Computed values

| formula | space group | functional | net spin moment [μB per atom] |
|---|---|---|---|
| hexagonal Hf$_3$PbB$_4$ | P$\bar{6}$m2 | r²SCAN | 0.00 |